DFT results

Within r2SCAN, monoclinic Bi₂CrO₈Si (P2₁/m) is found to have a bulk modulus K of 44 GPa. MoNi6Si (Fm-3m) was studied in r2SCAN, where its bulk modulus K equals 239 GPa.